First-principles data

Compound	Symmetry	Case	Method	Remark	Result
GaCo₃	#63	NM calculation	DFT-HSE06	-	electronic density of states near the Fermi level (within about 0.2 eV) 0.482 states/eV per atom; energy relative to the ferromagnetically initialized state 1103 meV per Co atom
Pd₃Si	#221	using the Ni₃Si cell parameters	SCAN	-	electronic density of states near the Fermi level (within about 0.2 eV) 0.238 states/eV per atom; mean Fermi speed 3.693 10⁵ m/s
InPd₂Hf	#123	-0.75% strain applied along the [100] axis	DFT (LDA)	-	electronic density of states near the Fermi level (within about 0.2 eV) 0.502 states/eV per atom; mean Fermi speed 4.114 10⁵ m/s; strain energy 0.280 meV per atom; uniaxial stress (+ tensile, − compressive) -0.610 GPa
Mo₂Ca₂NO₅	#123	-	DFT-r2SCAN	-	electronic density of states near the Fermi level (within about 0.2 eV) 0.230 states/eV per atom
manganese(III) sulfide (Mn₂S₃)	#167	external pressure of 1.5 GPa	mBEEF	-	electronic density of states near the Fermi level (within about 0.2 eV) 0.437 states/eV per atom; maximum atom-resolved spin moment 2.767 μB
GaHf₆N	#148	-	DFT-HSE06	-	electronic density of states near the Fermi level (within about 0.2 eV) 0.486 states/eV per atom
Mo₃Sb	#223	under biaxial strain of +1% in the (001) plane	MS-B86bl	-	electronic density of states near the Fermi level (within about 0.2 eV) 0.693 states/eV per atom
Mo₄Ta₃	#139	-	rSCAN	-	electronic density of states near the Fermi level (within about 0.2 eV) 0.506 states/eV per atom
CoCeSi	#129	-0.75% strain applied along the [001] axis	r2SCAN+rVV10	-	electronic density of states near the Fermi level (within about 0.2 eV) 1.035 states/eV per atom; near-E_F spin polarization 79.44 %; maximum atom-resolved spin moment 0.659 μB
Ni₅ZrSc₄	#123	[001]–[100] shear strain: +4.5%	DFT-PBEsol	-	electronic density of states near the Fermi level (within about 0.2 eV) 0.815 states/eV per atom; strain energy 5.012 meV per atom; τ_shear 2.273 GPa
L12 PtFe₃	#221	+1.5% strain applied along the [110] axis	v2-sregTM	doubtful: the cells may differ in a second way, such as a distortion that only some of them made, so their differences needn't come from the stated change	electronic density of states near the Fermi level (within about 0.2 eV) 0.834 states/eV per atom
CuRhCa₃	#11	+1.6% biaxial strain parallel to (100), zero out-of-plane strain	AM05	doubtful	electronic density of states near the Fermi level (within about 0.2 eV) 0.365 states/eV per atom